Computed values

BaBiBS$_{4}$ in No. 12 / r²SCAN with HSE06 band edges / n type limit below conduction band: 0.82 eV
α-quartz silica, Al$_{Si}$-S$_{O}$ pair / DFT-HSE06 (remark: Al_Si–S_O(+3) may not be converged) / net spin moment (charge +3): 0 μB
Ti(SeO3)2 in R3 / r²SCAN+rVV10 / formation energy: -1.61 eV per atom
Nb$_{3}$SI$_{3}$Br$_{3}$Cl in No. 156 / r²SCAN+rVV10 / layer thickness between outermost nuclei: 3.39 Å / layer strain when freed: 0.0 % / layer spacing in the crystal: 6.55 Å / shortest contact between layers: 3.81 Å